Task: estimate the GGA-PBEsol result for CdZnTiSe4 (space group I-4) (-1.5% biaxial strain in the (001) plane).
Answer: perpendicular strain ε⊥ along the (001) normal 1.924 %

Task: estimate the DFT-LDA result for MoO2 (space group P-3m1) (remark: doubtful: it includes the strain energy of another functional's geometry).
Answer: formation energy -2.0 eV/atom
In experiments on MoO2 (P21/c), the formation enthalpy is -588.9 kJ/mol, or -2.035 eV/atom (298 K).